DFT results

Calculations on amorphous Ge32Si17Se30S21 with r2SCAN+rVV10 (remark: a learned potential made the glass) yield a volumetric mass density of 3.692 g/cm3, a modulus of elasticity in tension of 29.1 GPa, a CN_avg of 2.94, an average distance between bonded atoms of 2.352 angstrom and a formation energy of -0.264 eV atom⁻¹. Calculations on amorphous Sb50S25Se25 with r2SCAN with HSE06's shift (remark: a learned potential made the glass) yield a n (λ = 1550 nm) of 3.663. Calculations on La-Si-Hf-Sr-O glass (cation ratio La:Si:Hf:Sr = 33:28:21:18) with r2SCAN with HSE06's shift (remark: a learned potential made the glass) yield a theoretical Tauc-plot optical bandgap of 5.67 eV and a n (λ = 633 nm) of 1.867. Calculations on iron-boron-phosphorus glass (60 at.% Fe, 18 at.% B and 22 at.% P) with r²SCAN (remark: a learned potential made the glass) yield a volumetric mass density of 6.514 g/cm3, a CN_avg of 10.8, an average distance between bonded atoms of 2.425 angstrom and a formation energy of -0.0823 eV atom⁻¹.